Computed values

Crystal; Space group; Theory; Conduction-band effective mass [mₑ]
rhombohedral In3PO7; R3m, #160; TASK; 0.36
monoclinic ordered Bi2S0.5Se2.5; C2/m, #12; r2SCAN; 0.19